rev-vdW-DF2 run on atomic Si on the Ir(111) surface, 1.7 Si atoms/nm², most stable site finished: largest shift in a host atom's position = 0.11 Å, E_strain(host) = 0.17 eV